Relaxed structures from a DFT study of interstitial H near the interface of SiO2 on GaN(1-100)

They can include metastable forms and reference structures, such as a clean host or a free molecule. Learned potentials proposed many of the starting structures, and made any amorphous part.

A periodic cell (Ga80H5N80O70Si35, net moment 1 μB), relaxed in HSE06:
270
Lattice="12.7344 0 0 0 10.3688 0 -0.7418 0.9081 25.2844" pbc="T T T"
N 10.883 4.719 0.395
Ga 10.894 2.745 0.576
N 4.57 4.856 0.643
Ga 10.922 7.951 0.633
Ga 1.382 8.06 0.603
N 10.841 9.906 0.635
N 1.456 10.05 0.588
Ga 1.395 2.809 0.668
N 7.703 4.628 0.685
N 1.389 4.762 0.657
Ga 7.722 8.034 0.673
Ga 4.585 2.897 0.793
Ga 4.542 8.077 0.799
N 4.614 10.03 0.813
Ga 7.72 2.713 0.919
N 7.687 10.003 0.884
Ga 12.471 5.439 1.45
Ga 12.51 0.255 1.478
Ga 9.327 5.379 1.523
N 12.501 2.204 1.554
Ga 6.165 5.442 1.65
Ga 2.956 5.495 1.589
N 9.326 7.327 1.596
N 12.535 7.39 1.571
Ga 9.333 0.229 1.701
Ga 2.978 0.298 1.675
N 2.972 2.248 1.666
N 9.392 2.173 1.703
N 2.911 7.437 1.662
N 6.151 7.385 1.672
Ga 6.14 0.284 1.818
N 6.106 2.222 1.817
N 12.489 4.8 3.329
Ga 12.496 2.837 3.394
N 2.958 4.823 3.423
N 9.328 4.788 3.395
Ga 9.325 7.985 3.433
Ga 12.514 8.02 3.402
N 12.512 9.986 3.354
Ga 9.353 2.836 3.498
Ga 2.954 2.867 3.486
N 6.14 4.813 3.483
Ga 2.93 8.039 3.486
Ga 6.145 8.014 3.506
N 9.329 9.943 3.5
N 2.955 9.996 3.48
Ga 6.137 2.865 3.59
N 6.134 9.963 3.589
Ga 10.941 0.238 4.348
Ga 1.339 0.263 4.345
Ga 1.336 5.442 4.319
Ga 10.925 5.431 4.318
N 10.928 7.38 4.343
Ga 7.752 0.24 4.435
Ga 4.528 0.26 4.438
N 1.342 2.219 4.355
N 4.524 2.215 4.439
N 7.76 2.199 4.431
N 10.943 2.194 4.382
Ga 7.753 5.434 4.377
Ga 4.535 5.454 4.386
N 1.341 7.392 4.382
N 4.529 7.399 4.404
N 7.745 7.378 4.402
Ga 1.348 2.848 6.193
Ga 10.914 2.841 6.207
N 1.348 4.803 6.17
N 4.545 4.804 6.221
N 7.737 4.794 6.217
N 10.907 4.795 6.169
Ga 1.354 8.028 6.214
Ga 4.535 8.027 6.244
Ga 7.729 8.019 6.24
Ga 10.91 8.021 6.176
N 1.353 9.985 6.184
N 10.918 9.975 6.185
Ga 7.744 2.84 6.255
Ga 4.538 2.851 6.255
N 4.533 9.977 6.252
N 7.733 9.97 6.257
Ga 12.5 0.255 7.1
N 2.934 2.204 7.123
N 12.498 2.206 7.115
Ga 2.937 5.443 7.114
Ga 6.144 5.433 7.144
Ga 9.332 5.429 7.132
Ga 12.491 5.434 7.106
N 9.335 7.382 7.13
N 12.488 7.383 7.103
Ga 2.935 10.617 7.134
Ga 9.337 10.614 7.132
N 6.142 2.203 7.154
N 9.335 2.201 7.16
N 2.943 7.395 7.162
N 6.126 7.385 7.164
Ga 6.13 10.612 7.153
Ga -0.253 2.849 8.939
Ga 2.951 2.846 8.944
N -0.252 4.797 8.949
N 2.947 4.802 8.946
Ga -0.259 8.034 8.922
N -0.241 9.984 8.921
Ga 6.141 2.841 8.986
Ga 9.316 2.84 8.999
N 6.146 4.796 8.985
N 9.324 4.79 8.975
Ga 2.944 8.029 9.017
Ga 6.116 8.014 9.011
Ga 9.328 8.022 8.96
N 2.944 9.977 8.963
N 6.122 9.966 8.977
N 9.322 9.978 8.963
N 1.346 2.208 9.816
N 1.305 7.391 9.846
Ga 1.345 10.621 9.85
N 4.543 2.179 9.864
N 7.718 2.211 9.941
N 10.912 2.21 9.904
Ga 1.347 5.45 9.854
Ga 4.535 5.441 9.879
Ga 7.746 5.406 9.927
Ga 10.905 5.422 9.915
N 7.739 7.361 9.866
N 10.921 7.376 9.891
Ga 4.529 10.581 9.91
Ga 7.715 10.622 9.867
Ga 10.924 10.621 9.86
N 4.524 7.392 10.004
Ga 1.363 2.87 11.608
Ga 4.532 2.832 11.667
Ga 10.924 2.859 11.738
N 1.373 4.846 11.68
N 4.555 4.796 11.683
Ga 1.292 8.04 11.682
Ga 7.777 8.026 11.658
Ga 10.947 8.013 11.71
N 4.526 9.937 11.741
N 1.328 9.98 11.651
N 7.711 9.974 11.67
N 10.937 9.96 11.667
Ga 7.696 2.831 11.805
N 7.779 4.773 11.79
N 10.895 4.805 11.77
Ga 4.593 8.006 11.91
N 2.92 2.189 12.503
Ga 9.328 10.593 12.549
N -0.189 2.159 12.58
N 9.328 2.153 12.609
N 9.353 7.426 12.629
Ga -0.224 10.559 12.638
N 6.076 2.13 12.728
Ga -0.211 5.375 12.697
Ga 2.989 5.405 12.679
Ga 6.151 5.363 12.661
N 6.291 7.317 12.682
Ga 6.128 10.532 12.679
Ga 2.908 10.565 12.675
Ga 9.342 5.442 12.802
N -0.246 7.331 12.807
N 3.506 7.203 13.501
H 2.633 7.729 13.486
H 9.369 2.417 13.594
Si 2.847 2.823 14.145
O 2.803 4.404 14.146
H 2.828 10.122 14.141
Si 0.007 2.766 14.212
O -0.204 4.348 14.205
O 5.918 4.392 14.182
Si 9.356 8.209 14.226
O 6.173 9.524 14.206
O -0.153 9.614 14.203
O 9.316 9.799 14.155
Si 5.713 2.819 14.333
Si 6.535 7.973 14.319
Si 12.256 8.07 14.434
O 9.371 5.003 14.578
O 1.46 2.26 14.758
O 4.227 2.319 14.799
O 8.007 7.661 14.914
O 10.729 7.735 14.901
O 11.618 1.948 15.032
O 5.602 7.038 15.242
Si 4.02 7.288 15.211
O 6.605 2.148 15.464
O 0.318 7.367 15.66
O 3.864 8.779 15.851
O 3.227 6.223 16.099
Si 9.285 4.698 16.155
Si 11.332 2.309 16.576
O 10.324 3.535 16.576
O 7.832 4.122 16.556
Si 7.217 2.678 16.855
O 8.233 1.48 17.137
O 9.553 5.87 17.229
O -0.016 2.755 17.263
Si 0.188 7.504 17.293
O 10.758 1.032 17.379
Si 3.964 9.121 17.438
O 0.472 9.072 17.561
Si 2.91 6.346 17.685
O 2.839 10.252 17.702
O 1.32 6.51 17.894
O 6.253 2.852 18.125
O 11.551 7.164 18.055
O 5.343 9.61 18.131
Si 9.357 1.102 18.188
O 3.661 7.698 18.169
O 3.514 5.078 18.456
Si 1.454 9.942 18.486
Si 10.152 6.533 18.566
Si 0.422 2.474 18.79
O 9.002 10.085 18.853
O 0.758 0.916 18.986
O 1.688 3.367 19.094
O 9.041 7.577 19.085
O 9.447 2.282 19.292
Si 3.107 3.918 19.509
Si 5.757 2.49 19.611
O 4.165 2.716 19.553
O 1.841 9.019 19.728
Si 5.676 9.79 19.729
O 11.986 2.927 19.786
O 10.429 5.619 19.9
Si 8.602 8.908 19.858
O 6.071 0.963 19.991
O 6.996 8.922 20.126
Si 10.603 2.417 20.419
O 4.352 9.439 20.615
O 6.443 3.396 20.768
O 3.211 7.131 20.925
Si 2.915 8.705 20.873
O 10.87 0.933 20.964
O 3.04 4.539 20.99
O 8.14 5.367 21.123
O 5.402 5.746 21.233
O 9.468 9.087 21.225
Si 9.744 5.111 21.289
O 10.079 3.532 21.456
Si 6.683 4.79 21.539
Si 3.81 5.811 21.583
O 12.078 9.006 21.77
Si 10.735 9.929 21.799
O 2.079 9.111 22.182
O 10.316 5.792 22.679
Si 0.593 9.288 22.796
O 0.33 10.877 23.103
O 6.727 4.703 23.161
O 3.446 5.788 23.165
O 10.538 10.44 23.312
O 2.628 0.916 23.835
O 8.21 11.055 23.814
O 8.259 6.646 23.948
O 5.422 11.093 23.873
Si 9.864 6.486 24.082
O 5.615 6.826 24.114
Si 6.896 5.88 24.244
O 0.535 8.435 24.159
Si 9.74 1.049 24.277
Si 1.094 1.303 24.25
O 10.082 2.611 24.352
O 0.776 2.862 24.353
Si 4.031 6.638 24.388
O 10.439 7.937 24.356
H 7.001 8.756 24.442
Si 6.856 1.184 24.527
Si 4.028 1.322 24.49
O 4.076 2.915 24.537
O 3.476 8.117 24.523
O 6.947 2.755 24.643
H 0.683 6.01 24.978

A periodic cell (Ga80H5N80O70Si35, charge -1), relaxed in HSE06:
270
Lattice="12.7344 0 0 0 10.3688 0 -0.7418 0.9081 25.2844" pbc="T T T"
N 10.884 4.728 0.382
Ga 10.897 2.754 0.568
Ga 10.925 7.959 0.623
Ga 1.384 8.07 0.606
N 10.844 9.916 0.627
N 1.46 10.061 0.581
Ga 1.398 2.82 0.664
N 7.704 4.638 0.68
N 1.392 4.773 0.65
N 4.576 4.868 0.653
Ga 7.724 8.044 0.663
Ga 4.589 2.908 0.793
Ga 4.545 8.09 0.8
N 4.618 10.042 0.805
Ga 7.724 2.723 0.913
N 7.691 10.013 0.874
Ga 12.473 5.447 1.445
Ga 12.512 0.265 1.475
N 12.503 2.214 1.544
Ga 9.33 5.388 1.518
Ga 2.957 5.506 1.591
N 9.328 7.336 1.581
N 12.534 7.399 1.562
Ga 9.336 0.24 1.696
Ga 2.982 0.309 1.672
N 9.395 2.183 1.693
N 2.975 2.259 1.658
Ga 6.171 5.453 1.655
N 2.913 7.448 1.655
N 6.157 7.396 1.662
Ga 6.145 0.294 1.813
N 6.111 2.232 1.81
N 12.489 4.807 3.316
N 12.514 9.993 3.342
Ga 12.497 2.845 3.389
N 2.959 4.83 3.417
N 9.33 4.796 3.383
Ga 9.327 7.993 3.422
Ga 12.513 8.027 3.396
Ga 9.355 2.845 3.493
Ga 2.956 2.875 3.483
N 6.145 4.821 3.478
Ga 2.933 8.047 3.483
Ga 6.151 8.023 3.5
N 2.958 10.005 3.47
N 9.331 9.951 3.488
Ga 6.141 2.873 3.588
N 6.139 9.971 3.578
Ga 10.942 0.245 4.344
Ga 1.341 0.269 4.341
N 1.344 2.224 4.342
Ga 1.336 5.448 4.315
Ga 10.925 5.438 4.313
N 10.927 7.386 4.327
Ga 7.756 0.247 4.431
Ga 4.532 0.268 4.434
N 4.528 2.221 4.426
N 7.764 2.206 4.42
N 10.945 2.2 4.37
Ga 7.758 5.441 4.375
Ga 4.537 5.461 4.384
N 1.341 7.398 4.363
N 4.535 7.406 4.384
N 7.752 7.385 4.386
Ga 10.915 2.845 6.203
Ga 1.349 2.851 6.188
N 1.346 4.805 6.154
N 4.548 4.806 6.207
N 7.741 4.798 6.205
N 10.905 4.798 6.154
Ga 1.352 8.029 6.203
Ga 4.543 8.03 6.231
Ga 7.737 8.023 6.232
Ga 10.909 8.024 6.169
N 1.354 9.988 6.168
N 4.538 9.981 6.237
N 7.737 9.976 6.244
N 10.918 9.979 6.171
Ga 7.746 2.845 6.252
Ga 4.54 2.855 6.251
Ga 12.503 0.255 7.094
N 2.936 2.204 7.106
N 6.144 2.205 7.141
N 12.498 2.206 7.099
Ga 2.937 5.445 7.106
Ga 6.146 5.438 7.14
Ga 9.333 5.433 7.13
Ga 12.489 5.438 7.099
N 2.946 7.394 7.117
N 6.138 7.388 7.133
N 9.338 7.385 7.12
N 12.484 7.385 7.077
Ga 2.938 10.617 7.128
Ga 6.133 10.616 7.149
Ga 9.339 10.615 7.13
N 9.336 2.203 7.15
Ga -0.251 2.844 8.932
Ga 2.949 2.843 8.938
N -0.26 4.79 8.928
N 2.945 4.794 8.924
Ga -0.25 8.03 8.914
N -0.24 9.981 8.903
N 2.949 9.972 8.942
Ga 6.138 2.841 8.983
Ga 9.314 2.839 8.998
N 6.147 4.792 8.97
N 9.32 4.789 8.963
Ga 2.952 8.016 8.984
Ga 6.121 8.016 8.994
Ga 9.333 8.02 8.965
N 6.127 9.971 8.963
N 9.322 9.978 8.953
N 1.345 2.194 9.796
Ga 1.343 5.454 9.838
N 1.307 7.383 9.78
Ga 1.35 10.602 9.849
N 4.541 2.18 9.853
N 7.716 2.211 9.934
N 10.912 2.204 9.891
Ga 7.74 5.407 9.922
Ga 10.906 5.418 9.907
Ga 4.53 5.452 9.865
N 4.545 7.391 9.924
N 7.74 7.361 9.854
N 10.928 7.369 9.871
Ga 4.528 10.575 9.908
Ga 7.714 10.619 9.866
Ga 10.931 10.614 9.853
Ga 1.354 2.864 11.591
N 1.348 4.82 11.646
N 10.945 9.947 11.649
N 1.348 9.96 11.634
Ga 4.517 2.85 11.66
Ga 10.925 2.851 11.732
N 4.533 4.812 11.669
Ga 1.551 7.972 11.664
Ga 7.745 8.017 11.659
Ga 10.996 7.996 11.699
N 4.522 9.943 11.729
N 7.709 9.97 11.664
Ga 7.683 2.834 11.804
N 7.763 4.778 11.781
N 10.883 4.797 11.758
Ga 4.383 7.984 11.895
N 2.912 2.197 12.492
Ga 9.335 10.581 12.528
N -0.194 2.133 12.568
N 9.322 2.145 12.593
Ga 6.123 5.391 12.646
N 9.363 7.424 12.596
Ga -0.199 10.517 12.612
N 6.065 2.132 12.725
Ga -0.207 5.377 12.675
Ga 2.957 5.501 12.657
N 6.238 7.334 12.674
Ga 6.112 10.517 12.669
Ga 2.905 10.571 12.662
Ga 9.332 5.444 12.788
N -0.202 7.32 12.785
H 9.367 2.403 13.578
N 3.546 7.158 13.695
H 2.689 7.696 13.673
Si 2.829 2.859 14.118
O 2.758 4.436 14.101
O 9.359 9.797 14.14
H 2.855 10.138 14.137
Si -0.002 2.755 14.19
O -0.242 4.333 14.181
O 5.923 4.408 14.17
Si 9.381 8.204 14.191
O 6.185 9.539 14.215
O -0.146 9.598 14.197
Si 5.7 2.838 14.32
Si 6.534 7.98 14.305
Si 12.282 8.043 14.4
O 9.328 4.983 14.571
O 1.455 2.276 14.749
O 4.207 2.368 14.791
O 8.026 7.672 14.87
O 10.749 7.71 14.87
O 11.623 1.939 15.036
O 5.687 7.06 15.326
Si 4.096 7.229 15.335
O 6.575 2.167 15.472
O 0.336 7.353 15.653
O 3.879 8.727 15.959
Si 9.262 4.691 16.147
O 3.375 6.134 16.255
Si 11.325 2.31 16.569
O 10.307 3.53 16.569
O 7.818 4.119 16.6
Si 7.189 2.674 16.864
O 8.209 1.474 17.14
O 9.547 5.869 17.217
O -0.034 2.759 17.282
Si 0.21 7.481 17.279
O 10.744 1.035 17.379
Si 3.97 9.104 17.521
O 0.496 9.046 17.573
Si 2.941 6.33 17.792
O 2.854 10.249 17.777
O 1.339 6.493 17.903
O 11.569 7.139 18.043
O 6.226 2.813 18.148
Si 9.343 1.109 18.183
O 5.356 9.598 18.194
O 3.651 7.701 18.292
Si 10.157 6.533 18.544
Si 1.448 9.926 18.515
O 3.515 5.082 18.615
Si 0.406 2.457 18.801
O 8.983 10.105 18.877
O 0.721 0.894 18.993
O 1.69 3.323 19.122
O 9.061 7.595 19.067
O 9.439 2.295 19.284
Si 5.754 2.465 19.644
O 4.16 2.686 19.628
Si 3.089 3.876 19.596
O 11.982 2.927 19.806
O 1.819 9.02 19.777
Si 5.685 9.767 19.787
O 10.413 5.62 19.889
Si 8.613 8.906 19.864
O 6.069 0.943 20.055
O 7.012 8.903 20.17
Si 10.586 2.425 20.418
O 4.36 9.389 20.665
O 6.457 3.386 20.78
Si 2.907 8.676 20.9
O 10.847 0.941 20.968
O 3.16 7.092 20.964
O 2.995 4.477 21.086
O 8.118 5.385 21.115
O 5.361 5.711 21.247
O 9.485 9.073 21.229
Si 9.723 5.121 21.277
O 10.053 3.541 21.45
Si 6.67 4.788 21.543
Si 3.773 5.775 21.62
O 12.087 9.018 21.768
Si 10.739 9.933 21.8
O 2.089 9.103 22.215
O 10.302 5.801 22.666
Si 0.596 9.294 22.804
O 0.336 10.886 23.101
O 6.731 4.711 23.163
O 3.429 5.779 23.204
O 10.545 10.444 23.314
O 2.633 0.936 23.827
O 8.214 11.066 23.803
O 8.255 6.66 23.941
O 5.426 11.108 23.863
Si 9.86 6.495 24.074
O 5.613 6.833 24.105
Si 1.098 1.315 24.247
Si 6.895 5.891 24.243
O 0.522 8.442 24.165
Si 9.744 1.058 24.272
O 10.087 2.62 24.342
O 0.776 2.873 24.346
O 10.436 7.946 24.343
Si 4.033 6.649 24.402
H 6.996 8.771 24.43
Si 6.861 1.194 24.52
Si 4.033 1.337 24.486
O 4.083 2.929 24.534
O 3.481 8.129 24.523
O 6.955 2.764 24.636
H 0.689 6.024 24.973
